Computed values

amorphous SiO2 with 4.1 OH per nm², MoOCl4 adsorbed on a full inhibitor layer of bis(dimethylamino)dimethylsilane (bound by SiMe2(NMe2)2 + H* → SiC4H12N* + C2H7N; 2.1 per nm²), 1.45 nm² cell by optB88-vdW//r2SCAN+rVV10 (remark: not checked against measurements; one patch of a glass that a learned potential made; the adsorbed precursor is ionized, so this holds only at about one per cell; the slab has a lower form) -> energy of molecular adsorption, with negative values meaning bound -1.06 eV
W(110) + (2×1)-O(3-fold hollow) at θ = 1/2, butanethiol adsorbed, 1.13 nm² supercell by r2SCAN+rVV10 (remark: not checked against measurements) -> energy of molecular adsorption, with negative values meaning bound -1.39 eV
bare Ru(0001) slab, MoO2Cl2 adsorbed on a full inhibitor layer of 3-hexyne (bound by hexyne → C6H9* + ½ H2; 3.2 per nm²), less one molecule per cell,, 1.57 nm² supercell by r2SCAN+rVV10 (remark: not checked against measurements) -> energy of molecular adsorption, with negative values meaning bound -0.57 eV
amorphous Si3N4 film surface with NH2 and NH site densities of 4.3 and 4.3 nm⁻², respectively, (cyclopentadienyl)tris(dimethylamido)hafnium adsorbed on a full inhibitor layer of benzenethiol (bound by PhSH + NH2* → C6H5S* + NH3; 3.4 per nm²), less one molecule per cell,, 1.16 nm² supercell by optB88-vdW//r2SCAN+rVV10 (remark: not checked against measurements; one patch of a glass that a learned potential made; the slab has a lower form) -> energy of molecular adsorption, with negative values meaning bound -1.14 eV
bare Mo(110) slab, MoCl5 adsorbed, 1.12 nm² supercell by RPBE//r2SCAN+rVV10 (remark: not checked against measurements; a lower, reacted state exists; its electronic state is in doubt) -> energy of molecular adsorption, with negative values meaning bound -4.22 eV
clean (100) surface of TiN, bis(ethylcyclopentadienyl)ruthenium adsorbed, 1.16 nm² supercell by RPBE//r2SCAN+rVV10 (remark: not checked against measurements; its electronic state is in doubt) -> energy of molecular adsorption, with negative values meaning bound 0.58 eV
amorphous Al2O3 with 7.2 OH per nm², MoO2Cl2 adsorbed on a full inhibitor layer of hexafluoroacetylacetone (enol) (bound by Hhfac + OH* → C5HO2F6* + H2O; 2.7 per nm²), 1.11 nm² cell by optB88-vdW//r2SCAN+rVV10 (remark: not checked against measurements; one patch of a glass that a learned potential made; the slab has a lower form) -> energy of molecular adsorption, with negative values meaning bound -0.58 eV